Simulation summary

Calculations on randomly distributed Al vacancies in cubic gold dialuminide (AuAl2) (space group Fm-3m) (5.8 per 100 lattice sites, or 9% of the Al sites) with PBEsol yield an rms displacement u_rms of atoms from their lattice sites of 0.05 Å and a largest principal strain against the perfect crystal at equal volume (in any cell, uncertain by up to 2 points) of 0.8 %.
Calculations on a random distribution of P on the Si sublattice of orthorhombic nickel monosilicide (NiSi) (space group Pnma) (6.2 per 100 lattice sites, or 12% of the Si sites) with PBEsol yield an rms displacement u_rms of atoms from their lattice sites of 0.04 Å and a largest principal strain against the perfect crystal at equal volume (in any cell, uncertain by up to 2 points) of 1.5 %.